Compound	Space group	Method	Result
HfV2Mn3	P4/mmm	r2SCAN	E_f -0.2 eV atom⁻¹
LaScMg6	P4/mmm	r2SCAN	C11 94.1 GPa; C12 1.2 GPa; C13 29.5 GPa; C33 59.5 GPa; C44 43.0 GPa; C66 15.5 GPa
K3Sc2NpS6	C2/m	r2SCAN	main component Vzz of the EFG tensor at Sc 0.50 ×10²¹ V/m²; EFG asymmetry (Sc) 0.39; magnitude of the Sc quadrupole coupling constant 2.64 MHz; highest pure quadrupole resonance frequency of scandium 0.556 MHz
phase Pi (Al3Si2O7(OH)3)	-	r2SCAN	B/G ratio 1.49; longitudinal speed of sound 8.99 km s⁻¹; shear-wave speed cs 5.35 km s⁻¹; mean acoustic wave velocity 5.93 km s⁻¹; θD 862 K; minimum lattice thermal conductivity κ_min 2.6 W/m·K
K2NaTlBr4	P2/m	r2SCAN+rVV10	E_f -1.6 eV atom⁻¹
NiGaCrO4	P4122	r2SCAN+U	rigidity modulus 89.8 GPa; Young's modulus of elasticity 236 GPa; Poisson's ratio 0.32; calculated density 5.74 g cm⁻³; B 214 GPa; A^U 0.12
NaAg2AcF8	I422	r2SCAN	total magnetic moment per atom 0.0 μB/atom
PdP2O6	Pmna	r2SCAN	B/G ratio 1.85; longitudinal speed of sound 4.17 km s⁻¹; shear-wave speed cs 2.33 km s⁻¹; mean acoustic wave velocity 2.60 km s⁻¹; θD 324 K; minimum lattice thermal conductivity κ_min 0.86 W/m·K
Rb3CuSi4	Pmmn	r2SCAN	average QTAIM atomic volume of Rb 31.0 Å^3; average QTAIM atomic volume of Cu 20.2 Å^3; average QTAIM atomic volume of Si 33.4 Å^3
Y3RhPtIn3Ge	P-6	r2SCAN	L* value 76; CIELAB a* (+ red, − green) 1; CIELAB b* (+ yellow, − blue) 2; metric chroma C*ab 3
Zr5MnSb2	I4/mcm	r2SCAN	rigidity modulus 60.0 GPa; Young's modulus of elasticity 153 GPa; Poisson's ratio 0.27; calculated density 7.27 g cm⁻³; B 111 GPa; A^U 0.38
Cs3NdCl6	Pbcm	r2SCAN+rVV10	E_f -2.5 eV atom⁻¹
Mn2AuBr8	C2/m	r2SCAN+U+rVV10	average Bader charge of Mn 1.38 e; average Bader charge of Au 0.54 e; average Bader charge of Br -0.41 e
NaCoGaF6	P-31c	r2SCAN+U	total magnetic moment per atom 0.3 μB/atom
Eu2Ti2O7	Fd-3m	r2SCAN	O 2p PDOS per atom integrated over occupied states 4.9; centroid of the occupied O 2p PDOS (E_VBM = 0) -2.60 eV
TlBrCl4	C2/c	r2SCAN+rVV10	cell volume per atom 33 Å³/atom